First-principles data

1. triclinic KInAs (P-1, #2): PBEsol (remark: doubtful: it relaxed to a cell whose proportions differ from the given one's by over 8%) electron effective mass m* 0.16 m0
2. triclinic CrGe2F6 (P-1, #2): rVV10 electron effective mass m* 1.08 m0
3. rhombohedral Mn3PtS8 (R-3m, #166), sheet, 2-layer stack: r2SCAN+rVV10 electron effective mass m* 0.54 m0
4. Sn3PbF12 (P4/mmm): PBEsol (remark: doubtful: the cell's symmetry or starting geometry may have kept it from a lower structure) electron effective mass m* 0.50 m0
5. Ca4Bi4O8IBrCl2 (Cm): r2SCAN electron effective mass m* 0.71 m0
6. orthorhombic Rb3KNa2Li2Te4 (Fmm2, #42): WC electron effective mass m* 0.22 m0
7. cubic ordered KI0.75Cl0.25 (Pm-3m, #221): LAK electron effective mass m* 0.36 m0
8. monoclinic Bi6Se4S2Te3 (Cm, #8): GAM electron effective mass m* 0.16 m0
9. hexagonal PbO (P6_3mc, #186), sheet, 4-layer stack: HSE06 electron effective mass m* 0.56 m0
10. Sn3S4Se2 (R3), sheet, 1 layer: LDA electron effective mass m* 0.33 m0
11. NaGeF2Br (P21/m): PBEsol (remark: doubtful: it relaxed to a cell whose proportions differ from the given one's by over 8%) electron effective mass m* 0.87 m0
12. orthorhombic SnPb3Se2Te2 (Fmm2, #42): r2SCAN (remark: doubtful: the gap is so narrow that the bands may be inverted) electron effective mass m* 0.19 m0
13. monoclinic Na3LiH4Se4 (P2, #3): HSE06 electron effective mass m* 0.38 m0
14. orthorhombic ZnAlNO (Pca2_1, #29): mBEEF electron effective mass m* 0.31 m0
15. tetragonal BaPbCl4 (P4/mmm, #123): rSCAN electron effective mass m* 0.46 m0
16. hexagonal Sr3CoC3N3 (P6_3/m, #176): r2SCAN electron effective mass m* 0.90 m0